{"formula": "bare W(110)", "case": "HfCl4 adsorbed on a full inhibitor layer of benzotriazole (bound by benzotriazole → C6H5N3*; 2.0 per nm²), less one molecule per cell,, 1.48 nm² cell", "xc": "r²SCAN+rVV10", "shortest adsorbate–surface Cl–W distance (Cl of the adsorbate, W of the surface) [Å]": 2.52, "shortest adsorbate–surface Hf–W distance (Hf of the adsorbate, W of the surface) [Å]": 2.73, "z(Hf, precursor) − z(top heavy atom, undisturbed layer) [Å]": 0.1, "sum of the Bader net atomic charges over the adsorbed molecule [e]": -0.78}